Simulation summary

We ran r2SCAN+rVV10 on the lithium tin iodide LiSnI3 (Imm2, no. 44) and found that its density is 4.72 g/cm³, its energy above competing phases is 26 meV/atom and its cohesive energy is 2.72 eV/atom.

When the potassium platinum arsenide K2PtAs2 (Cmcm, no. 63) is calculated with r2SCAN+rVV10, the density is 4.78 g/cm³ and the cohesive energy is 3.41 eV/atom.

We ran DFT (r2SCAN) on the cesium protactinium oxide CsPaO3 (Pm-3m, no. 221) and found that its density is 7.87 g/cm³, its energy above competing phases is -152 meV/atom and its cohesive energy is 6.41 eV/atom.

When NaO6ScSe2 (Pnma, no. 62) is calculated with DFT (r2SCAN), the density is 3.73 g/cm³, the energy above competing phases is -34 meV/atom and the cohesive energy is 4.58 eV/atom.

We ran DFT (r2SCAN) on the silver copper selenide AgCu2Se2 (P-42_1m, no. 113) and found that its density is 6.89 g/cm³, its energy above competing phases is 14 meV/atom, its cohesive energy is 3.30 eV/atom and its states at Fermi level is 0.82 per eV per atom.

When 3R-molybdenum ditelluride is calculated with r2SCAN+D4, the density is 7.47 g/cm³ and the energy above competing phases is -76 meV/atom. In the lab, MoTe2 (P63/mmc) shows a density of 7780 kg/m³.

When rock-salt tin selenide is calculated with r2SCAN+rVV10, the density is 6.13 g/cm³, the cohesive energy is 3.52 eV/atom and the states at Fermi level is 0.013 per eV per atom. When SnSe (Pnma) is measured, the density is 6.18 g/cm³ (theoretical (fully dense) density) and the cohesive energy is 619 kJ/mol (heats of formation).

We ran r2SCAN+rVV10 on Li4Br3Cl (I-42m) and found that its density is 2.70 g/cm³, its energy above competing phases is 20 meV/atom and its cohesive energy is 3.34 eV/atom.

We ran DFT (r2SCAN) on WReC (P63mc) and found that its density is 17.66 g/cm³, its cohesive energy is 7.69 eV/atom and its states at Fermi level is 0.65 per eV per atom.

When Sc2SiH2 (P-3m1) is calculated with DFT (r2SCAN), the density is 3.03 g/cm³, the energy above competing phases is 185 meV/atom, the cohesive energy is 4.09 eV/atom and the states at Fermi level is 0.31 per eV per atom.

We ran DFT (r2SCAN) on SrPt2Zn3 intermetallic (P6/mmm, no. 191) and found that its density is 10.17 g/cm³, its cohesive energy is 3.59 eV/atom and its states at Fermi level is 0.38 per eV per atom.

When silicon pyrophosphate (P6_3/m, no. 176) is calculated with DFT (r2SCAN), the density is 2.89 g/cm³, the energy above competing phases is 6 meV/atom and the cohesive energy is 5.63 eV/atom. When SiP2O7 (AIII, monoclinic, P21/c) is measured, the density is 3.046 g/cm³ (single crystal, X-ray density, X-ray diffraction).

When the potassium bismuth telluride KBiTe (P4/nmm, no. 129) is calculated with r2SCAN+rVV10, the density is 5.62 g/cm³, the energy above competing phases is 260 meV/atom, the cohesive energy is 2.47 eV/atom and the states at Fermi level is 0.32 per eV per atom.

We ran DFT-PBEsol on cesium tetraiodogallate (I-4, no. 82) and found that its density is 4.52 g/cm³.

When the scandium copper carbide Sc3CuC4 (Immm, no. 71) is calculated with DFT (r2SCAN), the density is 4.46 g/cm³, the energy above competing phases is 49 meV/atom, the cohesive energy is 6.24 eV/atom and the states at Fermi level is 0.32 per eV per atom.

When PdCuBe intermetallic (P4/mmm, no. 123) is calculated with DFT (r2SCAN), the density is 8.78 g/cm³, the energy above competing phases is 59 meV/atom, the cohesive energy is 4.25 eV/atom and the states at Fermi level is 0.26 per eV per atom.